Compound	Case	Functional	Remark	Result
amorphous phase of MgSiO3	reaction Mg-O + HCl → Mg-Cl + H-O of one molecule with one Mg-O bond, at one 3.71 Å bond picked for a low transition state, with the attacked Mg bonded to 5 O, and the leaving O to 2 Si and 1 Mg at angles of 66°, 116° and 143° to the bond	r2SCAN+rVV10	a learned potential made the glass; other bonds change too; the molecule falls apart with no barrier; the attacked bond doesn't fully break; counted from a lower form of the glass	zero-point energy correction to the reaction energy (relative to the free gas and the empty glass) 0.11 eV
amorphous phase of WO3	reaction W-O + H2S → W-SH + H-O of one molecule with one W-O bond, at one 1.93 Å bond picked as typical, with the attacked W bonded to 6 O, and the leaving O to 2 W at an angle of 109° to the bond	r2SCAN+rVV10	a learned potential made the glass; its cells are open ones, with large voids; the attacked bond doesn't fully break	zero-point energy correction to the reaction energy (relative to the free gas and the empty glass) 0.16 eV
adsorbate-free Pt(111)	reaction SiH4 → SiH3* + H* (dissociative adsorption), 1.07 nm² cell	r2SCAN+rVV10	its electronic state is in doubt; other bonds change too	ZPE(product) − ZPE(separated reactants) -0.09 eV
α-AlF3(01-12) with one added AlF3 unit	ligand transfer F* + Al(NMe2)3 → NMe2* + AlF(NMe2)2, which hands NMe2 to the added Al atom (originally bonded to 5 F), 1.92 nm² cell	r2SCAN+rVV10	the product has a lower form	zero-point vibrational energy correction to the overall reaction energy, separated reactants to separated products -0.01 eV
Cl-covered Ta(110) (0.8 Cl atoms per nm² on the terrace)	etch step *TaCl2 + *Cl → TaCl3(g) (the Ta is an adatom, and takes Cl from the terrace), 1.23 nm² cell	r2SCAN+rVV10	-	ZPE correction to the reaction energy with products fully separated -0.04 eV
AlN(0001) under H coverage	reaction N2H4(g) + H* → N2H3* + H2(g) (exchange with a surface group; the molecule's H atom bonds to the surface group's H atom, and the rest of the molecule stays on the surface) at a surface Al atom, H on three top atoms in four, 1.00 nm² cell	r2SCAN+rVV10	other bonds change too	change in zero-point energy from isolated reactants to isolated products -0.12 eV
amorphous Si2N2O with 1.7 NH2, 3.4 OH and 3.4 NH per nm²	etch step (*NH)(*O)Si(OH)2 + H2O(g) + H2O(g) → (*O)Si(OH)3 + *NH2 + H2O(g) (H2O breaking the Si-N back bond, with a second H2O as the proton's relay; once the site has reacted with 1 H2O), at the Si that starts bonded to O at 1.62, O at 1.63, O at 1.66 and N at 1.71 Å, whose 1.71 Å bond breaks, 1.18 nm² cell	r2SCAN+rVV10	its edge-sharing tetrahedra may be unusually reactive; one patch of a glass that a learned potential made; one site of one small amorphous model; the surface is metastable, as it has a lower form	zero-point contribution to ΔE_rxn from separated reactants to separated products 0.15 eV
β-Si3N4(0001) (NH2: 6.0 nm⁻², NH: 6.0 nm⁻²)	etch step (*N)2(*NH)SiBr + HCl(g) → (*N)2(*NH)SiCl + HBr(g) (HCl replacing Br), 1.50 nm² cell	r2SCAN+rVV10	-	zero-point contribution to ΔE_rxn from separated reactants to separated products 0.00 eV